BaO [P63/m] was studied in rigid-ion Morse (force field), where its energy relative to the rock-salt phase equals 407.7 meV atom⁻¹.
KBrCl2 [R-3m] (on the lattice of RbBrCl2) was studied in vdW-DF2, where its frequency of the lowest Γ-point optical mode (negative values denote imaginary frequencies) equals 42.99 cm-1.
Within SCAN, Ag$_3$B [#182] is found to have a volume of 15 A^3/atom.
Ba$_2$O$_6$PdZr [#225] was studied in DFT-r2SCAN (remark: doubtful), where its CBM effective mass equals 0.38 m0.
WTi5C3N3 [P4mm] (on the lattice of HfTi5C3N3) was studied in DFT-r2SCAN, where its density of states within about 0.4 eV of the Fermi energy equals 0.331 states/eV per atom.
Within DFT-r2SCAN, LuO$_4$Ta [#15] (in the unit cell of LaTaO$_4$) is found to have an average nearest-neighbor distance ⟨d$_{NN}$⟩ of 1.988 angstrom and a mean bond length between the Lu site and its 8 nearest neighbours of 2.476 angstrom.
InO$_4$Rb$_2$Tl [#10] was studied in DFT (LDA), where its mean electronic dielectric constant ε$_∞$ equals 4.642 and its orientationally averaged refractive index in the long-wavelength limit equals 2.155.
Al$_2$As$_3$Ga$_2$P [#38] was studied in DFT-r2SCAN, where its density equals 4.200 g/cc, its average nearest-neighbor distance ⟨d$_{NN}$⟩ equals 2.415 angstrom, its a equals 3.976 angstrom, its lattice parameter b equals 7.952 angstrom, its lattice constant c equals 11.23 angstrom and its mean bond length between the As site and its 4 nearest neighbours equals 2.446 angstrom.
Within DFT-r2SCAN, Y6BiO12 [R-3] (-1.5% biaxial strain in the (11-20) plane) is found to have a volume of 14 A^3/atom.
MoNbS$_3$Se [#156] (uniaxially strained by +0.75% along [11-20]) was studied in rVV10, where its calculated band-gap energy equals 0.0 eV.
Mo$_2$Ru$_2$W [#42] was studied in DFT-r2SCAN, where its density of states within about 0.4 eV of the Fermi energy equals 0.867 states/eV per atom and its maximum phonon frequency at Γ (simulation cell) equals 260.5 cm-1.
Within DFT (LDA), NaBC [P63/mmc] (+3% biaxial strain in the (0001) plane, other dimensions held) is found to have a frequency of the lowest Γ-point optical mode (negative values denote imaginary frequencies) of 158.2 cm-1, a mean electronic dielectric constant ε$_∞$ of 9.036 and an orientationally averaged refractive index in the long-wavelength limit of 3.006.